| formula | space group | case | theory | remark | result | measured |
|---|---|---|---|---|---|---|
| ZnPbSeTe | P3m1 | - | PW91 | - | CBM effective mass 0.40 mₑ | - |
| TaC | P63/mmc | - | DFT (PBEsol) | doubtful | Fermi velocity averaged over the Fermi surface 6.005 10⁵ m/s | - |
| TiMo3Se4Te4 | - | sheet | PBE+SOC | - | electronic density of states near the Fermi level (within about 0.2 eV) 0.401 states/eV per atom | - |
| InGaAl2P4 | P3m1 | +3% biaxial strain in the (0001) plane | GFN1-xTB (tight binding) | - | softest optical mode frequency at q = 0 (negative if unstable) 49.77 1/cm | - |
| trigonal In4Se3S | P3m1 | P3m1 order with 0% unlike pairs | optB88-vdW | - | V/N 30.0 Å3/atom | - |
| cubic IrLi3N | Pm-3m | - | DFT (PBE) | - | V/N 11.4 Å3/atom | - |
| SnSiC2 | P3m1 | - | PET-MAD-S 1.6 (machine-learned potential) | - | shear modulus (VRH average) 119.3 GPa; Hill-averaged Young's modulus 290.9 GPa; c11 337.1 GPa; c12 101.4 GPa; c13 63.95 GPa; c33 422.3 GPa | - |
| tetragonal ZrTiN2 | P4/mmm | - | DFT (PBE) | - | E_form -1.68 eV/atom | - |
| rhombohedral AlGaO3 | R3c | - | DFT (PBEsol) | - | V/N 9.1 Å3/atom | - |
| tetragonal CuSn2ZnO4 | P4mm | at 1.5 GPa | r²SCAN+D3(BJ) | - | ΔV/V -3.120 % | - |
| α-germanium nitride | - | +1.5% biaxial strain in the (0001) plane | DFT-LDA | - | length of lattice vector a 8.324 Å; c-axis length 5.872 Å; crystal density 5.163 g/cm³; average nearest-neighbor distance 1.839 Å; smallest first-neighbour distance of germanium 1.831 Å; maximum first-shell bond length around germanium 1.857 Å | unstrained Ge3N4 (α, P31c): a = 8.196, c = 5.93 Å, density 5.25 g/cm³ |
| cubic perovskite BTO | - | +2.25% shear strain between [001] and [110] | HSEsol | - | calculated band gap 3.01 eV | unstrained BaTiO3 (Pm-3m): band gap 3.41 eV (thermal gap from high-temperature equilibrium conductivity (above 600 C), conductivity minimum vs PO2) |
| Pb2BiTaO6 | Pmna | - | vdW-DF-C09 | - | softest optical mode frequency at q = 0 (negative if unstable) -153.6 1/cm | - |
| rhombohedral K2TaNbO6 | R3m | -0.75% biaxial strain in the (0001) plane | PET-OMat-S (machine-learned potential) | - | V/N 13.2 Å3/atom | - |
| cubic AsTe | Fm-3m | +1.6% uniaxial strain along [111] | WC | - | calculated band gap 0.00 eV | - |
| C15 MgZn2 | Fd-3m | - | DFT (PBE) | - | length of lattice vector a 7.375 Å; crystal density 5.135 g/cm³; average nearest-neighbor distance 2.757 Å | MgZn2 (η', distorted Ni2In (B8_2) type, P21/m): density 4.34 g/cm³ (density from lattice constants, precipitate in Al-Zn-Mg alloy, electron diffraction) |